| formula | symmetry | system | theory | remark | energy of the lowest plasmon for the best-conducting or the mean polarisation [eV] |
|---|---|---|---|---|---|
| Y4Co3Ga16 | P4/mmm | - | r2SCAN, for the best-conducting or the mean polarisation | above a zero of ε1 at 0.50 eV that is too damped to count | 14.80 |
| Na$_8$Cd | I4/mmm, No. 139 | - | r2SCAN+rVV10, for the best-conducting or the mean polarisation | - | 6.67 |
| InSb$_2$Te$_4$ | R$\bar{3}$m, No. 166 | wavelength: 350, thickness: 10 | r2SCAN+rVV10, for the best-conducting or the mean polarisation | above a zero of ε1 at 0.41 eV that is too damped to count | 15.70 |
| ThRu$_2$Si$_2$ | I4/mmm, No. 139 | - | r2SCAN, for the best-conducting or the mean polarisation | above a zero of ε1 at 1.80 eV that is too damped to count | 16.69 |
| Nb$_5$Si$_3$ (pentaniobium trisilicide) | I4/mcm, No. 140 | - | r2SCAN, for the best-conducting or the mean polarisation | above a zero of ε1 at 1.63 eV that is too damped to count | 20.04 |
| Ta3CoAl2C | Fd-3m | - | r2SCAN, for the best-conducting or the mean polarisation | above a zero of ε1 at 0.30 eV that is too damped to count | 20.34 |
| LiLa$_3$Al$_2$ | P$\bar{3}$m1, No. 164 | - | r2SCAN, for the best-conducting or the mean polarisation | above a zero of ε1 at 0.38 eV that is too damped to count | 5.17 |
| V$_6$FeGe | Pm$\bar{3}$, No. 200 | - | r2SCAN, for the best-conducting or the mean polarisation | above a zero of ε1 at 0.69 eV that is too damped to count | 20.39 |
| Ta$_2$BS | P6$_3$/mmc, No. 194 | - | r2SCAN, for the best-conducting or the mean polarisation | above a zero of ε1 at 1.00 eV that is too damped to count | 22.40 |
| CoPt$_2$Al$_4$ | R$\bar{3}$m, No. 166 | wavelength: 633, thickness: 10 | PBEsol, for the best-conducting or the mean polarisation | above a zero of ε1 at 2.90 eV that is too damped to count | 18.74 |
| MnFeAl | P4/nmm, No. 129 | - | r2SCAN+rVV10, for the best-conducting or the mean polarisation | above a zero of ε1 at 3.21 eV that is too damped to count | 16.79 |
| Zr$_{32}$C$_{31}$ | Pm$\bar{3}$m, No. 221 | - | r2SCAN, for the best-conducting or the mean polarisation | above a zero of ε1 at 0.83 eV that is too damped to count | 16.00 |
| Ti$_3$Si | P4$_2$/n, No. 86 | wavelength: 555, thickness: 10 | PBEsol, for the best-conducting or the mean polarisation | above a zero of ε1 at 1.13 eV that is too damped to count | 17.27 |
| NiGeSb | Pbca, No. 61 | - | r2SCAN+rVV10, for the best-conducting or the mean polarisation | above a zero of ε1 at 0.26 eV that is too damped to count | 17.64 |
| Ni$_{19}$Ge$_{12}$ | C2, No. 5 | - | r2SCAN, for the best-conducting or the mean polarisation | above a zero of ε1 at 2.64 eV that is too damped to count | 18.11 |
| RhPd$_2$Be$_3$ | P$\bar{3}$m1, No. 164 | - | r2SCAN, for the best-conducting or the mean polarisation | above a zero of ε1 at 1.29 eV that is too damped to count | 16.12 |
| B2 ScAl | Pm-3m | - | r2SCAN+rVV10, for the best-conducting or the mean polarisation | above a zero of ε1 at 0.62 eV that is too damped to count | 14.60 |
| CaLaPt$_2$P$_2$ | P$\bar{3}$m1, No. 164 | - | r2SCAN, for the best-conducting or the mean polarisation | above a zero of ε1 at 2.15 eV that is too damped to count | 14.58 |
| Tm6Pd2Al | Immm | - | r2SCAN, for the best-conducting or the mean polarisation | above a zero of ε1 at 3.60 eV that is too damped to count | 13.09 |
| Li2Cu2Si | R-3m | - | r2SCAN, for the best-conducting or the mean polarisation | above a zero of ε1 at 2.37 eV that is too damped to count | 15.42 |
| YPdAl | Pnma, No. 62 | - | r2SCAN, for the best-conducting or the mean polarisation | above a zero of ε1 at 2.45 eV that is too damped to count | 13.96 |
| Ca$_3$Cu$_2$Ge$_3$ | Cmcm, No. 63 | - | r2SCAN, for the best-conducting or the mean polarisation | above a zero of ε1 at 1.29 eV that is too damped to count | 13.95 |
| CrB-type scandium monosilicide | Cmcm, No. 63 | wavelength: 250, thickness: 10 | PBEsol, for the best-conducting or the mean polarisation | above a zero of ε1 at 1.42 eV that is too damped to count | 15.90 |
| SrPtSn$_3$ | I4mm, No. 107 | wavelength: 827, thickness: 10 | r2SCAN, for the best-conducting or the mean polarisation | above a zero of ε1 at 1.79 eV that is too damped to count | 12.31 |